DFT results

NiAs-type NbS, -1.5% axial strain in the [11-20] direction
functional: DFT (PBEsol)
density of states within about 0.2 eV of the Fermi level: 0.655 states/eV per atom
mean Fermi velocity: 5.251 10⁵ m/s
energy relative to the unstrained cell: 1.517 meV/atom
uniaxial stress, positive in tension: -2.372 GPa